the third transition state in the aqueous oxidation of the In-P bond of InCl2(H2O)-PH2 (a cluster model of InP) by H2O2, 3 further explicit waters, etchant at 1 mol/L, multistep oxidation; at this point: P-O forms, In-P breaks and O-O breaks by ωB97M-V/SMD//B3LYP-D4 (remark: probably too high, as this functional overestimates saddles with a long O-O bond) → Wiberg bond order between the central In and the leaving P 0.20, net atomic charge of the indium centre from intrinsic atomic orbitals 1.26 e, IAO charge q(P) of the leaving atom 0.35 e
the reaction CpH* → (Cp)* + H* on Si-terminated CoSi2(111) by rev-vdW-DF2 (remark: not checked against measurements) → reaction energy for separately adsorbed reactants and products 0.12 eV
BaPd2P4 in No. 139, r2SCAN structure by LAK + Boltzmann transport with a constant relaxation time (remark: the same calculation in r2SCAN missed its lab check on Hall coefficients for a constant mean free path) → ordinary Hall coefficient R_0 at 295 K in a weak field parallel to a (negative for electron-like carriers) 4.33 ×10⁻¹⁰ m³/C, ordinary part of the weak-field Hall coefficient at 295 K for H//c (R_H < 0 if electron-like) 19.6 ×10⁻¹⁰ m³/C, directional mean of the ordinary Hall coefficient for ω_cτ ≪ 1 at 295 K (R_H < 0 for electrons) 9.41 ×10⁻¹⁰ m³/C
Ce-substituted Pca2₁ ZrO2, 6.25% of cation sites, (001) film at 0% biaxial strain, one quasi-random Zr30Ce2O64 cell, uniform polarization reversal through the tetragonal structure by LDA (remark: the same calculation in r2SCAN+rVV10 missed its lab check; real films switch at far lower fields) → intrinsic coercive field from the maximum slope of the switching path, forward 8.7 MV/cm, intrinsic switching field from the maximum slope of the energy path, backward 8.3 MV/cm
the reaction CH2NH2* → CH2* + NH2* on N-terminated ε-TaN(10-11) by r²SCAN+rVV10//rev-vdW-DF2 (remark: the same calculation in rev-vdW-DF2 missed its lab check) → activation energy from the adsorbed reactant 1.07 eV
N vacancy filled by CH3 in a freestanding h-BN monolayer by dielectric-dependent range-separated hybrid r²SCAN (remark: the same atoms are lower as another defect; such values missed their lab check) → charge-state transition level (0/+2) referenced to the VBM 0.42 eV, ε(+2/0) − E_vac -7.43 eV, charge-state transition level (-2/0) referenced to the VBM 7.15 eV, ε(0/-2) − E_vac -0.70 eV
SiH(NMe2)3 adsorbed on bare TiN(100), coverage 0.86 per nm², intact by r²SCAN+rVV10 (remark: this method missed its lab check) → adsorption energy, defined as E(adsorbate/surface) − E(surface) − E(free adsorbate) -1.38 eV
N(CH3)2* on Al-terminated θ-CuAl2(001) with 13.7 O* per nm² already present, 1.46 nm² cell by rev-vdW-DF2 (remark: this method missed its lab check on clean surfaces; the surface itself rearranges; the layer rearranges into a lower form than its reference; the layer has a lower arrangement that the search missed; may include a further rebuilding of the surface) → formation energy E_f with respect to gaseous CH4, NH3 and H2 -0.18 eV, ΔE_ads relative to the clean surface (positive = weaker adsorption) -1.03 eV
loss of one H atom from adsorbed CHCHCHCH to the surface, forming CHCHCHC* and H*, on Si-terminated TiSi2 (C54) (111) by harmonic transition-state theory on optB88-vdW//rev-vdW-DF2 (remark: the same calculation in rev-vdW-DF2 missed its lab check on barriers; the surface itself rearranges) → log10(k_rev/s⁻¹) at 300 °C, per site at unit coverages 4.7
substitutional Ag at the Al site 4.9 Å below the Al/Sc-terminated Al3Sc(111) surface by r²SCAN+rVV10 on rescaled rev-vdW-DF2 geometries (remark: the same calculation in rev-vdW-DF2 missed its lab check on pure metals) → Ag_Al defect formation energy with chemical potentials from solid Ag and solid Al 0.39 eV
dissociative electron ionisation of an isolated RhClBr molecule into RhCl⁺, atomic bromine and 2 outgoing electrons by ωB97M-V//ωB97X-D3(BJ) (remark: not checked against measurements) → thermodynamic threshold (T = 0 K) 11.47 eV
a-In–Ga–Zn–O with cation ratio In:Ga:Zn = 4:1:1, O atom (neighbours In at 2.17 Å (which has 6 O), In at 2.20 Å (6 O), In at 2.22 Å (5 O), In at 2.35 Å (6 O); 3.88 Å from the defect) at an O vacancy holding one H (charge +1; as H on metal; the missing O was bonded to 4 In; nearest metals In at 2.0 Å, In at 2.1 Å, In at 2.2 Å, In at 2.8 Å and In at 3.7 Å) by HSE06 on r²SCAN geometries (remark: such values missed their lab check; a learned potential made the glass) → C_Q (e²qQ/h) of ¹⁷O 2.09 MHz, quadrupolar asymmetry 0.25
rutile TiO2 with 2 Al for Ti and 1 O vacancy in 16 formula units, lowest arrangement found, (110) film strained 50% of the way to the lattice of RuO2, space group Cm, the ideal rutile cell's axes a ≤ b, single domain at 0 K and fixed strain by PBEsol (remark: the same calculation in r2SCAN+rVV10 missed its lab check; the rutile cell can't hold a distortion that may lower it; for one orientation of the dopants; the cell is polar, so this may be a frozen ferroelectric's response; undoped rutile TiO2 comes out much too soft) → minimum principal static relative permittivity 66.7, middle eigenvalue of the static dielectric tensor 83.6, ε_static (largest eigenvalue) 93.8
monoclinic hafnium dioxide in No. 14, point defect Pd_{Hf}, net spin 0 μB at charge 0 and 1 μB at charge -1 by DD-r²SCAN → charge-state transition level (-1/0) referenced to the VBM 2.62 eV, charge-state transition level (-1/0) under the CBM 3.96 eV
adsorbed CH2 on the Ru/Si-terminated (110) surface of CsCl-type RuSi by rev-vdW-DF2 → shortest C–Si bond length between adsorbate and surface 1.85 Å, shortest C–Ru bond length between adsorbate and surface 2.18 Å, shortest H–Ru bond length between adsorbate and surface 1.94 Å, d_max(C-H) within the adsorbate 1.16 Å
gas-phase reaction TaI5 + CH3OH → Ta(CH3O)I4 + HI by transition-state theory with Eckart tunneling on ωB97M-V//ωB97X-D3(BJ) (remark: this method missed its lab check on rates) → log10 of the reaction efficiency k/k_coll at 100 °C in the high-pressure limit -4.1, log10 of the reaction efficiency k/k_coll at 200 °C in the high-pressure limit -4.3, log10 of the reaction efficiency k/k_coll at 300 °C in the high-pressure limit -4.3, log10 of the reaction efficiency k/k_coll at 400 °C in the high-pressure limit -4.4